Calculated properties

Within r²SCAN+rVV10, Co2FeAl(111) on top of PtIn2(111) is found to have a separation work of 2.65 J/m2, a shortest nearest-neighbour distance across the interface of 2.49 Å and a work function difference (Co2FeAl minus PtIn2) of -0.32 eV. Within r²SCAN+rVV10, SrS(100) on top of InPO4(112) is found to have a separation work of 0.66 J/m2, a shortest nearest-neighbour distance across the interface of 2.46 Å and a dipole potential step across the interface of -2.22 eV. Within r²SCAN+rVV10, ZrGe2(010) on top of t-HfO2(100) (remark: this method failed a lab check: work of separation) is found to have a separation work of 1.69 J/m2. P4mm PbTiO3(100) on I4mm BaSrTi2O6(110) [perovskite (100)] was studied in r²SCAN+rVV10, where its separation work equals 2.69 J/m2, its shortest nearest-neighbour distance across the interface equals 1.97 Å and its dipole potential step across the interface equals 2.83 eV. Ir(111) in contact with CoSi2(111) was studied in r²SCAN+rVV10 (remark: this method failed its lab check), where its ideal work of separation (W_sep) equals 4.45 J/m2, its Wad (capped at 2γ_metal) equals 4.45 J/m2 and its contact angle (CA) equals 58 degrees. Dy(0001) on top of Bi2Se3(0001) was studied in r²SCAN+rVV10 (remark: this method failed a lab check: work of separation), where its separation work equals 2.29 J/m2. Ni5Ge3(100) on top of KDyS2(0001) was studied in r²SCAN+rVV10 (remark: this method failed a lab check: work of separation), where its separation work equals 0.41 J/m2. Fm-3m PbSe(100) on Fd-3m MgRh2O4(100) was studied in r²SCAN+rVV10, where its separation work equals 1.42 J/m2, its shortest nearest-neighbour distance across the interface equals 2.26 Å and its dipole potential step across the interface equals -1.30 eV.